When interstitial H in a non-crystalline In-Ga-Zn mixed oxide (In:Ga:Zn = 2:2:1 by moles of metal) (q = -1, hydroxyl, r(O–Ga) = 1.87 Å, r(O–In) = 2.21 Å, r(H···O) = 2.04 Å for the next-nearest O) is calculated with r2SCAN (remark: a learned potential made the glass; this method's wavenumbers just missed their lab check), the harmonic O-H stretch wavenumber is 3526 cm-1, the O-H bond length is 0.978 Å and the Bader charge of H is 0.63 e.
When low-density amorphous InGaZnO4 (mass density 5.24 g/cm³) containing an H_i defect (q = +1, hydroxyl, r(O–Ga) = 1.88 Å, r(O–In) = 2.18 Å, r(H···O) = 2.25 Å for the next-nearest O) is calculated with r2SCAN (remark: a learned potential made the glass; this method's wavenumbers just missed their lab check), the harmonic O-H stretch wavenumber is 3692 cm-1, the O-H bond length is 0.969 Å and the Bader charge of H is 0.60 e.